Formula  Symmetry  Case  Method  Remark  Result
amorphous In-Ga-Zn oxide (In:Ga:Zn = 5:1:6)  -  O atom (bonded to 3 In; 3.35 Å from the defect) at interstitial H (charge +1; as a hydroxyl; nearest metals In at 2.6 Å, In at 2.7 Å, In at 2.7 Å, Zn at 2.9 Å and Ga at 2.9 Å)  r2SCAN meta-GGA  not checked against measurements; a learned potential made the glass; includes a lasting rearrangement of the glass; without the cell's charged background, about 0.2 eV higher per unit of positive charge; with the core hole its sign may differ  initial-state contribution to the O 1s binding energy shift from the average over O atoms in the defect-free film -0.29 eV; initial-state O 1s core-level binding energy shift relative to the same atom in the defect-free structure 0.38 eV
ferroelectric orthorhombic HfO2  -  zirconium-for-hafnium substitution, charge -1, spin 1/2, about C1 symmetry, nucleus: Hf with 7 O at 2.07 to 2.34 Å, 3.27 Å from the atom with the most spin  HSE06 hybrid DFT  the electron may be partly the host's own  spin density integrated over the atom's Voronoi cell 0.096 electrons; PAW-sphere p spin population of the atom 0.001 electrons; d-orbital spin population in the atom's PAW sphere 0.083 electrons
α-cristobalite SiO2(101) with 2.4 OSiMe3 and 2.4 OH per nm²  -  surface O atom (bonded to H and Si, and to Ga of the adsorbate; 3.3 Å below the adsorbate-free surface's top heavy atom) beside intact adsorbed GaCl3, coverage 0.61 per nm²  r2SCAN on r2SCAN+rVV10 geometries  one of several forms of this termination  Bader atomic charge q(O) in the electronic ground state -1.45 e; final-state Bader charge of O, including the core-hole charge -0.90 e
amorphous In-Zn oxide (In:Zn = 1:3)  -  O atom (neighbours Zn at 1.92 Å (which has 3 O), Zn at 1.98 Å (4 O), In at 2.15 Å (6 O); 2.23 Å from the defect) at an O vacancy with one H 3.9 Å away (charge -1; as H on metal; the missing O was bonded to 1 In and 3 Zn; the metals nearest to the vacant site are Zn at 1.5 Å, Zn at 1.7 Å, Zn at 1.8 Å, Zn at 2.6 Å and Zn at 2.9 Å)  r2SCAN meta-GGA  not checked against measurements; a learned potential made the glass; metals trap two of the electrons, and in HSE06 such forms are almost never as stable as charge +1; without the cell's charged background, about 0.2 eV higher per unit of positive charge; with the core hole its sign may differ  initial-state contribution to the O 1s binding energy shift from the average over O atoms in the defect-free film -0.47 eV; initial-state O 1s core-level binding energy shift relative to the same atom in the defect-free structure -1.08 eV
Hf_Pt defect in a free-standing 1T-PtSe2 monolayer  -  -  dielectric-dependent range-separated hybrid r2SCAN  such values missed their lab check  donor level (+/0) above Ev 0.22 eV; donor level (+/0) below Ec 2.26 eV; absolute (+1/0) transition level (vacuum level = 0) -6.22 eV
ordered Ga0.5Al0.5Sb  No. 115  silver-for-gallium substitution, an ordered alloy  r2SCAN+rVV10 with HSE06 band edges  spin-orbit coupling matters here, and is left out; less sure for a partly filled d or f shell  double acceptor level (-/2-) above Ev 0.44 eV; double acceptor level (-/2-) below Ec 0.65 eV
HfSiO4  No. 141  silver at an interstitial site  DD-RSH-CAM  this charge state isn't settled  nearest-neighbour Ag–O distance, charge state -3 2.14 Å; nearest-neighbour Ag–O distance, charge state -4 2.11 Å; nearest-neighbour Ag–Si distance, charge state -5 2.33 Å
theta-Al2O3  -  magnesium-for-aluminum substitution, on the Al site with 6 O neighbours at a mean 1.93 Å, net spin 1 μB at charge 0 and 0 μB at charge -1  HISS  such values missed their lab check  1D effective phonon energy ħΩ, charge 0, 0/-1 CCD 56 meV; Franck–Condon energy EFC in final charge state -1, from the ground-state geometry of initial charge state 0 1.63 eV; dimensionless Huang–Rhys coupling constant S for the defect relaxing in charge state -1 from its charge 0 geometry 24; 1D effective phonon energy ħΩ, charge -1, 0/-1 CCD 63 meV; FWHM at 0 K of the luminescence from electron capture by a centre of charge 0 0.79 eV
a-InZnO (In:Zn = 1:2)  -  O atom (bonded to 2 In and 2 Zn at 1.98 to 2.35 Å), defect-free, quenched sample 3  HSE06 on r2SCAN geometries  such values missed their lab check; a learned potential made the glass  ¹⁷O C_Q 2.56 MHz
amorphous In-Zn oxide (In:Zn = 5:1)  -  O atom (bonded to 2 In and 1 Zn at 1.93 to 2.10 Å), defect-free, quenched sample 7  r2SCAN meta-GGA  such values missed their lab check; a learned potential made the glass  ¹⁷O C_Q 4.56 MHz; quadrupolar asymmetry parameter ηQ 0.64
GeSe2 with an amorphous structure  -  reaction Se-Se + HBr → Se-Br + H-Se of one molecule with one Se-Se bond, at one 2.34 Å bond picked for a low transition state and for a low product, with the attacked Se bonded to 1 Se and 1 Ge, and the leaving Se to 1 Se and 1 Ge at an angle of 101° to the bond, before the molecule comes  r2SCAN+rVV10  a learned potential made the glass  Bader atomic charge Q of the attacked selenium centre -0.24 e; q_Bader(leaving Se) -0.21 e
hydroxylated (-111) face of monoclinic-phase ZrO2 bearing 4.5 bridging OH groups per square nanometer  -  Hf atom (bonded to O and 11 C, and to O of the surface) of intact adsorbed Hf(MeCp)2Me(OMe), coverage 0.75 per nm²  r2SCAN ΔSCF on r2SCAN+rVV10 geometries  not checked against measurements; less sure for a transition metal in a compound  core-level Hf 4f7/2 binding-energy shift (relative to Hf bonded to O and 11 C in gaseous Hf(MeCp)2Me(OMe)) -0.02 eV; initial-state part of the Hf 4f7/2 shift (relative to Hf bonded to O and 11 C in gaseous Hf(MeCp)2Me(OMe)) 1.05 eV; final-state (screening) part of the Hf 4f7/2 shift (relative to Hf bonded to O and 11 C in gaseous Hf(MeCp)2Me(OMe)) -1.07 eV
Σ3 (112)[1-10] symmetric tilt CSL boundary in CsCl-type RhAl with Rh substituted by Ag  -  one solute atom per 0.87 nm²  r2SCAN meta-GGA  not checked against measurements  min E_seg vs. substitutional solute in bulk RhAl (E_seg < 0: segregation favored) -1.00 eV
4H-SiC  -  oxygen-for-carbon substitution complexed with a boron-for-silicon substitution, 4H polytype, charge +1, Cs symmetry, local vibrational mode: the 2nd highest of 2, mostly of atoms other than the defect's B and O, in a phonon gap  HSE06 at r2SCAN's lattice  its lab check passed, but had no case like this  harmonic vibrational frequency 704 cm^-1
gas-phase proton-transfer reaction SiHClI2 + HI → SiHI3 + HCl  -  -  PW6B95-D3(BJ)//ωB97X-D3(BJ)  the same calculation in ωB97M-V missed its lab check on activation energies  activation enthalpy ΔH‡ at 298 K for the singlet pathway from isolated reactants 154.8 kJ mol⁻¹
one Pb atom adsorbed on the (0001) face of Ru whose fcc hollows are saturated with H  -  -  r2SCAN+rVV10  this method missed its lab check on metal adatoms  energy of adsorption from the free atom (negative for stable adsorption) -3.144 eV
gaseous C2F5Br  -  name: bromopentafluoroethane  G0W0@ωB97X-D3(BJ)//ωB97X-D3(BJ)  -  binding energy of occupied level 7, counted from the highest, with levels of like energy grouped 17.7 eV; binding energy of occupied level 8, counted from the highest, with levels of like energy grouped 19.2 eV
bixbyite In2O3  No. 206  mercury-for-indium substitution, charge 0, spin 1/2, on the In site with 6 O at a mean 2.19 Å, about C2 symmetry, nucleus: In with 6 O at 2.14 to 2.23 Å, 4.35 Å from the atom with the most spin, mean of 2 alike  PBEsol on HSE06 geometries  the isotropic part lacks core polarization  indium-115 isotropic HFC constant -26.8 MHz; ¹¹⁵In dipolar hyperfine coupling T (A∥ = A_iso + 2T) -0.31 MHz
C  No. 227  substitutional molybdenum atom, charge +2, Mo relaxed off the site, no free-carrier scattering, 1e20 defects/cm³  r2SCAN + T-matrix and Boltzmann transport  this method missed its lab check on dopants that give free carriers  avg. phonon-defect scattering rate (ΔIFC only, f = 4 THz) 0.47 ns⁻¹; avg. phonon-defect scattering rate (ΔIFC only, f = 6 THz) 2.6 ns⁻¹; avg. phonon-defect scattering rate (ΔIFC only, f = 8 THz) 9.2 ns⁻¹; avg. phonon-defect scattering rate (ΔIFC only, f = 12 THz) 91 ns⁻¹; avg. phonon-defect scattering rate (ΔIFC only, f = 16 THz) 190 ns⁻¹; avg. phonon-defect scattering rate (ΔIFC only, f = 24 THz) 170 ns⁻¹
NiAl  No. 221  random substitution of aluminum by tantalum, 6.1 per 100 lattice sites, or 12% of the Al sites, begun with parallel moments, atoms at rest, averaged over directions, two spin channels in parallel  LDA + Kubo-Greenwood on PBEsol geometries  spin mixing could raise it  residual electrical resistivity 65.7 μΩ cm; concentration-normalised residual resistivity of the defects 11 μΩ cm per % of sites
Hf on Al's site near the interface of amorphous HfO2 on amorphous Al2O3  -  2.1 Å into the amorphous Al2O3 from interface 1, at a site bonded to 5 O  HISS  one site in one model; shallow levels aren't counted  lowest-formation-energy charge state with the Fermi level at the valence band edge of amorphous HfO2 1 e; defect charge state with the Fermi level at the conduction band edge of amorphous HfO2 0.00 e
pristine GaAs (110) facet  -  N atom (bonded to 2 H and N) of intact adsorbed N2H4, coverage 0.74 per nm²  PBEsol ΔSCF on r2SCAN+rVV10 geometries  not checked against measurements  N 1s core-electron binding energy shift (ΔCEBE) relative to N bound to 2 H and N in an isolated N2H4 molecule -0.66 eV
CH2OH* → CH2* + OH* on Co/Si-terminated CoSi2(110)  -  -  harmonic transition-state theory on rev-vdW-DF2  this method missed its lab check on barriers  decadic logarithm of the forward rate coefficient in s⁻¹ at 200 °C 9.2; decadic logarithm of the forward rate coefficient in s⁻¹ at 300 °C 9.9; decadic logarithm of the forward rate coefficient in s⁻¹ at 400 °C 10.4; log10 of the reverse rate coefficient in s⁻¹ per surface site at 300 °C, for unit coverages of the reacting species -3.7
COOH on Ir(111) precovered with C5HF6O2 (hfac) at 1.9 per nm²  -  1.61 nm² cell, hfac: hexafluoroacetylacetonate  optB88-vdW//rev-vdW-DF2  the same calculation in rev-vdW-DF2 missed its lab check on clean surfaces; the clean surface's cell may differ in width  change in adsorption energy relative to the clean surface (positive = weaker binding) 0.11 eV